Calculated properties

At the r2SCAN+rVV10 level, a (10-1)-oriented surface of baylissite (K<sub>2</sub>Mg(CO<sub>3</sub>)<sub>2</sub>·4H<sub>2</sub>O) (H termination above H, O<sub>2</sub>H<sub>2</sub>, O and KC, from the bulk band edges) shows a VBM depth below vacuum of 5.61 eV.